r2SCAN meta-GGA run on Ho5Ir2O12 in C2/m, No. 12 (remark: 4f levels left out) finished: net moment without 4f moments = 3 μB per formula unit, magnetisation without 4f moments = 0.14 T, spin polarisation at Fermi level percent without 4f moments = -100